Computed values

MoPtS4 (P2/m) by DFT-r2SCAN -> density of states within about 0.2 eV of the Fermi level 0.527 states/eV per atom
RuNiGe2 (P21/m), +2.4% biaxial strain in the (001) plane by rSCAN -> volume 14.5 Å³ per atom
RuFe (No. 123), -0.5% uniaxial strain along [100] by DFT-PBEsol (remark: doubtful) -> volume 11.7 Å³ per atom
CoMo2 (No. 225) by AM05 -> density of states within about 0.2 eV of the Fermi level 1.292 states/eV per atom
Zr2Mo3C3Sn2 (No. 156), at 3 GPa by DFT-PBE -> change in volume -2.342 %
MgCrPBr (Pmm2), +3% shear strain between [010] and [001] by DFT-PBEsol -> net moment 1.00 μB per atom
HfCd2 (P63/mmc) by DFT (LDA) -> density of states within about 0.4 eV of the Fermi level 0.961 states/eV per atom
AgZr3 (No. 221), -0.5% biaxial strain in the (001) plane by EAM (force field) -> energy relative to the unstrained cell 0.247 meV/atom, mean in-plane stress, positive in tension -0.373 GPa